| compound | space group | case | functional | remark | result |
|---|---|---|---|---|---|
| PdZn8 | I4/mmm | Li substituting for Zn (next to 2 Pd and 10 Zn), 1 in 24 | PBEsol | - | N(E) within ~0.4 eV of E_F 0.248 states/eV per atom |
| monoclinic MgHgZnTe3 | Cm | (010) slab, d_slab = 4.5 Å | PBEsol+D3 | doubtful: it includes the strain energy of another functional's geometry | surface energy 0.41 J/m^2 |
| tetragonal Ti2TaCo3 | P4/mmm | Ti-site Mg (Mg_Ti), 1 out of 8 | PET-OMat-S (machine-learned potential) | - | substitution energy E_sub 0.65 eV |
| Ta6Te3S | Amm2 | - | r2SCAN+D3(BJ) | - | average distance from S to its 5 nearest neighbors 2.592 Å |
| monoclinic ZnMoO4 | P2/c | Zn-site Se (Se_Zn), 1 out of 4 | PBEsol+DMFT | - | largest paramagnetic-state d-shell local moment at long times 0.864 μB; largest instantaneous d-shell magnetic moment 1.646 μB |
| tetragonal Ti2TaSi2 | P4/mbm | (100) slab, d_slab = 10.0 Å | r2SCAN | - | work function φ 4.13 eV |
| trigonal NiHf | P31m | - | WC | - | N(E) within ~0.4 eV of E_F 0.910 states/eV per atom |
| BaAgSb | - | (100) film, thickness ≈ 7 Å, indices referred to the ordered cell, Cu substituted for the outermost Ag | HISS | - | highest spin moment of any atom 0.032 μB |